Simulation summary

[RPBE//r²SCAN+rVV10] amorphous SiO2 with 4.1×10¹⁴ OH/cm², reaction O-H* + (O)2AlCl* → (O)3Al* + HCl (later ligand exchange; following O-H* + AlCl3 → O-AlCl2* + HCl and then O-H* + O-AlCl2* → (O)2AlCl* + HCl; the grafted Al is bonded to two O and one OH of the surface), 1.45 nm² slab cell (remark: r2SCAN+rVV10 missed its lab check on barriers; one patch of a glass that a learned potential made): activation energy barrier (E_a) = 0.98 eV, ΔE‡_rev (adsorbed products) = 0.00 eV, overall barrier height, largest energy difference between any state and a later, higher one, counting desorption = 1.18 eV
[rev-vdW-DF2//r²SCAN+rVV10] hydroxylated m-HfO2(-111) with terminal and bridging OH coverages of 2.3 and 2.3 nm⁻², respectively, etch step *Hf + *OH + HF(g) → *Hf-F + H2O(g) (HF turning OH into H2O), lateral cell area of 1.31 nm² (remark: not checked against measurements; a barrierless path may exist; a higher saddle may lie on the way; a lower path may exist; the saddle covers only a later part of the step): activation barrier relative to the initial state = 0.09 eV, apparent activation barrier relative to the separated reactants = -1.32 eV